DFT results

1. wurtz-stannite Cu2HgSiSe4, holes: r²SCAN + spin-orbit coupling (remark: The undoped crystal's own electrons and holes change the coefficient by 10 μV/K or more up to 10¹⁹ per cm³ at 600 K and up to 10²⁰ at 900 K, and the second set's often at heavier doping and lower temperature too. Those values, of which some even have their sign reversed, hang on the gap, and on giving electrons and holes the same relaxation time. r2SCAN usually makes a gap too narrow. HSE06 gives these bands a gap of 1.01 eV) 900 K Seebeck coefficient when doped to 1e+18 carriers per cubic centimeter -139 μV/K, 900 K Seebeck coefficient when doped to 1e+19 carriers per cubic centimeter 3 μV/K, 900 K Seebeck coefficient when doped to 1e+20 carriers per cubic centimeter 308 μV/K, 900 K Seebeck coefficient when doped to 1e+21 carriers per cubic centimeter 158 μV/K
2. cubic Rb2TiF6 [Fm-3m], holes: HSE06 + spin-orbit coupling (remark: The holes are so heavy that they may hop rather than move in bands, which the calculation assumes) 900 K Seebeck coefficient when doped to 1e+18 carriers per cubic centimeter 917 μV/K, 900 K Seebeck coefficient when doped to 1e+19 carriers per cubic centimeter 718 μV/K, 900 K Seebeck coefficient when doped to 1e+20 carriers per cubic centimeter 520 μV/K, 900 K Seebeck coefficient when doped to 1e+21 carriers per cubic centimeter 320 μV/K
3. AgHg2InSe4 [#8], electrons: r²SCAN + spin-orbit coupling (remark: The undoped crystal's own electrons and holes change the coefficient by 10 μV/K or more up to 10¹⁸ per cm³ at 300 K, up to 10¹⁹ at 600 K and up to 10¹⁹ at 900 K, and the second set's often at heavier doping and lower temperature too. Those values hang on the gap, and on giving electrons and holes the same relaxation time. r2SCAN usually makes a gap too narrow. HSE06 gives these bands a gap of 0.23 eV) 900 K Seebeck coefficient when doped to 1e+18 carriers per cubic centimeter -43 μV/K, 900 K Seebeck coefficient when doped to 1e+19 carriers per cubic centimeter -58 μV/K, 900 K Seebeck coefficient when doped to 1e+20 carriers per cubic centimeter -63 μV/K
4. β-ZrSi [#63], holes: HSE06 + spin-orbit coupling 900 K Seebeck coefficient when doped to 1e+18 carriers per cubic centimeter -30 μV/K, 900 K Seebeck coefficient when doped to 1e+19 carriers per cubic centimeter -30 μV/K, 900 K Seebeck coefficient when doped to 1e+20 carriers per cubic centimeter -30 μV/K, 900 K Seebeck coefficient when doped to 1e+21 carriers per cubic centimeter -28 μV/K